{"formula": "4H-SiC", "sg": "P6_3mc, hexagonal", "case": "Al-F pair (Al_{Si}–F_{i}), 4H polytype, charge -1, spin 1/2, on the hexagonal site of Si, about C1 symmetry, nucleus: C with 4 Si at 1.87 to 1.89 Å, 2.81 Å from the atom with the most spin", "xc": "hybrid DFT (HSE06)", "remark": "this charge is never the stable one", "isotropic ¹³C hyperfine coupling constant [MHz]": 24.2, "axial component b of the carbon-13 hyperfine tensor (A∥ = a + 2b) [MHz]": 6.11, "net spin within the atom's Voronoi cell [electrons]": 0.057, "site-projected net spin of s character (PAW sphere) [electrons]": 0.004, "local p-channel spin population (PAW-sphere projection) [electrons]": 0.032}
{"formula": "diamond (C)", "case": "Al-Al pair (AlC–AlC), charge +1, spin 1/2, about Cs symmetry, nucleus: C with 3 C at 1.50 to 1.51 Å and 1 Al at 1.94 Å, with the most spin", "xc": "r²SCAN on HSE06 geometries", "remark": "in a test radical the isotropic part was over 25% off the all-electron value", "isotropic ¹³C hyperfine coupling constant [MHz]": 68.2, "axial component b of the carbon-13 hyperfine tensor (A∥ = a + 2b) [MHz]": 34.9}